Simulation summary

With B2GP-PLYP-D3(BJ)//ωB97X-D3(BJ), we obtain for the gas-phase dissociative ionization e⁻ + Sn(SiMe3)Cl3 → Sn(SiMe3)Cl2 + Cl⁺ + 2 e⁻ (remark: not checked against measurements) a thermochemical threshold E_th(0 K) of 16.56 eV. With ωB97M-V/SMD//B3LYP-D4 with 12 explicit outer waters and a learned potential's vibrations, we obtain for the aqueous conversion of [Ge(C2O4)(OH)2(H2O)2] (octahedral, singlet, ligand bound by 2 carboxyl O) to [Ge(C2O4)(OH)2(H2O)] (trigonal bipyramidal, singlet, ligand bound by 2 carboxyl O) (balanced by liquid water; ligand, in any protonation state: oxalate) (remark: not checked against measurements; unsure by about 10 kJ/mol) a ΔG° at 25 °C of 13.0 kJ/mol. With LAK on r2SCAN geometries, we obtain for a Ga atom (neighbours O at 1.81, 1.86, 1.89, 2.06 and 2.13 Å; nearest metal Ga at 2.78 Å; 2.4 Å from the defect) at interstitial H (charge +1; as a hydroxyl; nearest metals Ga at 2.4 Å, Ga at 2.4 Å, Ga at 2.9 Å, Ga at 3.1 Å and Ga at 3.7 Å) in amorphous Ga-Zn mixed oxide with a molar Ga-to-Zn ratio of 1:1 (remark: such values missed their lab check; a learned potential made the glass) a nuclear quadrupole coupling constant C_Q of ⁷¹Ga of 21.3 MHz and a η_Q of 0.23. With hybrid DFT (HSE06), we obtain for a Ti vacancy in a stack of monoclinic HfO2(010) between TiN(001) electrodes (located in the electrode at a distance of 4.2 Å from interface #1, CN = 6 (N), areal concentration 9.4×10¹³ cm⁻²) (remark: one site in one model; only its sign was checked against measurements) an electron Schottky barrier shift (positive if the effective work function rises) of -0.01 eV. Calculations on the reaction RuCl4* + AlCl2* → AlCl3* + RuCl3* on Al-terminated RuAl(100) with harmonic transition-state theory on optB88-vdW//rev-vdW-DF2 (remark: the same calculation in rev-vdW-DF2 missed its lab check on barriers; a bond is so stretched that an adsorbate may be little more than its pieces; the saddle is only one stage's, and another may be higher; DFT didn't follow the whole path) yield a log10 of the backward rate constant in site⁻¹ s⁻¹ at 300 °C and unit coverages of 3.0. With r2SCAN-D4//ωB97X-D3(BJ), we obtain for the gas-phase ion-pair formation e⁻ + InHMe2 → InMe2⁺ + H⁻ + e⁻ (remark: not checked against measurements) a thermochemical threshold E_th(0 K) of 8.11 eV. Calculations on Al2O3 (amorphous, initially bare) after HF adsorption to a surface coverage of 14.4 per square nanometer (in-plane supercell area: 1.11 nm2) with HSE06//r2SCAN+rVV10 (remark: a rebuilt layer, which a real surface needn't reach; one patch of a glass that a learned potential made; the slab may be too thin) yield a change in the vacuum level from the unmodified surface, with potentials aligned deep in the slab of -0.02 eV. With DFT (r2SCAN), we obtain for substitutional F at the O site in a-InGaZnO with In:Ga:Zn = 1:2:1 (at the oxygen site bound to zinc at 1.87 and 1.91 Å and to indium at 1.99 Å before defect formation) (remark: a learned potential made the glass; not checked against measurements; one site in one model; the ion has left its site, so it's more like an interstitial near a neutral vacancy; includes a lasting rearrangement of the glass) a (-/+) thermodynamic transition level below the conduction band edge of -0.39 eV. Calculations on the reaction CH3CHCHCH2* → CH2CHCHCH2* + H* on Ru(10-15) with rev-vdW-DF2 (remark: not checked against measurements) yield a reaction energy at infinite separation of the adsorbed species of -0.58 eV. Calculations on the reaction of adsorbed TaH with adsorbed H to give adsorbed Ta and adsorbed H2 on the Si-terminated (10-12) surface of TaSi2 with harmonic transition-state theory on r2SCAN+rVV10//rev-vdW-DF2 (remark: the same calculation in rev-vdW-DF2 missed its lab check on barriers) yield a log10 of the backward rate constant in site⁻¹ s⁻¹ at 300 °C and unit coverages of 7.4. With ωB97M-V//ωB97X-D3(BJ), we obtain for the SOI + I⁺ dissociation channel of the isolated, rearranged SOI2⁺ ion (remark: not checked against measurements) an E_diss at 0 K of 1.90 eV. With DFT (r2SCAN), we obtain for an O atom (bonded to 4 In at 2.10 to 2.19 Å) in amorphous indium gallium zinc oxide with an atomic ratio of In:Ga:Zn = 10:1:1 (quenched sample no. 3, free of defects) (remark: such values missed their lab check; a learned potential made the glass) a ¹⁷O quadrupole coupling constant (C_Q) of -1.92 MHz and a η_Q of 0.41.